First-principles data

Crystal & Symmetry & System & Method & Tensile surface stress averaged over directions [N/m] \\
\hline
Pd(NO3)2 & P21/c & (001) surface, ending in O over O & r2SCAN+rVV10 & 0.2 \\
pyrite-type PdSb2(110) slab & - & outermost layer half a plane of Sb, subsurface PdSb & r²SCAN & -0.3 \\
ScSi(210) slab & Pnma, #62 & outermost layer Si, subsurface Sc & r²SCAN & 1.5 \\
C22H18CuLu2N2O18(001) slab & P-1, #2 & outermost layer H (out of HO), subsurface O (out of HO) and CO & r2SCAN+rVV10 & 0.1 \\
SrSn3Se4(110) slab & Cmmm, #65 & outermost layer half a plane of Sn, subsurface 2 Se & r2SCAN+rVV10 & 0.1 \\
TiRuGe(110) slab & Ima2, #46 & outermost layer half a plane of Ru, subsurface Ti & r²SCAN & -1.0 \\
NaYbP2S6(010) slab & P-1, #2 & outermost layer S, subsurface P & r2SCAN+rVV10 & -0.1 \\
Bi2CuSnS5(010) slab & Cmc2_1, #36 & outermost layer SnS2, subsurface Bi & r²SCAN & 1.7 \\
Sc3SbSe2(13-3) slab & C2/c, #15 & outermost layer Sc3SbSe2, subsurface Sc3SbSe2 & r²SCAN & 1.4 \\
Zr5AgSb3 & P63/mcm & (10-11) surface, ending in half a plane of Ag over Zr & r²SCAN & 2.3 \\
ScPdGa(101) slab & Pnma, #62 & outermost layer Pd, subsurface Sc2Ga & r²SCAN & 1.0 \\
rock-salt HgTe & Fm-3m & (210) surface, ending in half a plane of HgTe over HgTe & r2SCAN+rVV10 & 0.8 \\